First-principles data

| crystal | symmetry | method | cell volume per atom [Å³/atom] |
|---|---|---|---|
| rhombohedral Nb2Mg3O8 | R-3m | r2SCAN meta-GGA | 12 |
| hexagonal VS2 (vanadium(IV) sulfide) | P63/mmc | rVV10 | 18 |